Calculations on Al8C3Si2Ge [Cm] with LDA (remark: doubtful: the cell and its end members may not have kept one structure) yield an energy of mixing from Al8C3Si3 and Al8C3Ge3 in the Cm structure of -3.293 meV/atom.